Computed values

amorphous In-Ga oxide (In:Ga = 1:2), Ga atom (bonded to 4 O; 3.18 Å from the defect) at interstitial H (charge +1; as a hydroxyl; nearest metals Ga at 2.5 Å, In at 2.9 Å, In at 2.9 Å, Ga at 3.0 Å and Ga at 3.2 Å) | LAK on r²SCAN geometries (remark: such values missed their lab check; a learned potential made the glass; the structure isn't a minimum in HSE06; the sign means little, as η is near 1) | ⁷¹Ga quadrupolar coupling constant C_Q: 17.5 MHz
amorphous HfO2 with an OH coverage of 6.7 nm⁻², etch step *Hf + *OH + HF(g) + HF(g) → *Hf-F + HF(g) + H2O(g) (HF turning OH into H2O, with a second HF as the proton's relay), 1.19 nm² cell | ωB97M-V//r²SCAN+rVV10 (remark: not checked against measurements; a better way to the gas may need less; one patch of a glass that a learned potential made) | energy to desorb both gaseous products: 1.96 eV